DFT results

| Crystal | Space group | Method | Ge3Si–Ge3Sn mixing energy (Pmn21 endmembers as reference) [meV/atom] |
|---|---|---|---|
| Ge6SnSi | Pm | DFT-PBEsol | 20.04 |